Calculated properties

[r2SCAN+rVV10 shifted to the HSE06 gap] AgLaSrTe₂Se in Cmcm: n_a(589 nm) = 3.24, refractive index n_b at 589 nm = 3.35, n (E ∥ c, λ = 589 nm) = 3.07
[r2SCAN shifted to the HSE06 gap] CrAgGeSe₃ in Cmcm: n_a(589 nm) = 4.11, refractive index n_b at 589 nm = 4.52, n (E ∥ c, λ = 589 nm) = 5.06
[r2SCAN+rVV10 shifted to the HSE06 gap] C₁₄H₈O₃ in C2/c: principal refractive index at 589 nm (axis inclined 31° to c) = 1.56, index of refraction at 589 nm along a principal axis tilted 57° from a = 2.25, refractive index n_b at 589 nm = 2.46
[r2SCAN+rVV10 shifted to the HSE06 gap] C4H8Br4O2Sn in Pbcn: n_a(589 nm) = 1.92, refractive index n_b at 589 nm = 1.83, n (E ∥ c, λ = 589 nm) = 1.86
[r2SCAN shifted to the HSE06 gap + spin-orbit coupling] Rb₂CeTe₃ (rubidium cerium telluride) in C2/m: n_a(589 nm) = 2.48, refractive index n_b at 589 nm = 2.48, refractive index along c* at a wavelength of 589 nm = 2.52
[r2SCAN+rVV10 shifted to the HSE06 gap] K₅AgSb₂ (potassium silver antimonide) in R3̄m: refractive index at 589 nm (E ⊥ c) = 2.88, n (E ∥ c, λ = 589 nm) = 4.58
[r2SCAN+rVV10 shifted to the HSE06 gap] HgPb₂O₂IBr in Cm: n(589 nm) nearly ⊥ ab = 2.44, refractive index n_b at 589 nm = 2.52, index of refraction at 589 nm along a principal axis tilted 8° from a = 2.63
[r2SCAN+U shifted to the HSE06 gap] NaLiMnCl₆ (sodium lithium manganese chloride) in P312: refractive index at 589 nm (E ⊥ c) = 2.35, n (E ∥ c, λ = 589 nm) = 2.20